DFT results

Task: estimate the SOGGA result for tetragonal MgPt2In (P4/mmm, #123).
Answer: lowest optical phonon at the zone centre (negative if imaginary) 94.60 cm⁻¹